Simulation summary

| Formula | System | Method | Remark | Initial-state O 1s binding energy relative to the average for oxygen in the defect-free film [eV] | Change in the atom's initial-state O 1s binding energy on introducing the defect [eV] |
|---|---|---|---|---|---|
| InGaZnO₄ in the amorphous phase | O atom (bonded to 3 Ga; 3.59 Å from the defect) at interstitial H (charge +1; as a hydroxyl; nearest metals Zn at 2.2 Å, In at 2.6 Å, Ga at 2.7 Å, In at 2.8 Å and Ga at 2.9 Å) | DFT (r2SCAN) | not checked against measurements; a learned potential made the glass; without the cell's charged background, about 0.2 eV higher per unit of positive charge; with the core hole its sign may differ | 0.75 | 0.01 |